Crystal	Symmetry	Case	Theory	Remark	Result
Al3Sc	Pm-3m	Nb on Al's site	optB86b-vdW on r2SCAN geometries	not checked against measurements	solution energy (against bulk Nb and bulk Al) 1.03 eV
an extra Cu atom in amorphous SiOₓ with x = 1.75	-	charge +1, Fermi level at mid-gap, mean over cells' lowest sites	r2SCAN+rVV10 on r2SCAN geometries	not checked against measurements; the glass is a bond-switching model	solution energy (against bulk Cu) 2.63 eV; solution energy (against a free Cu atom) -1.50 eV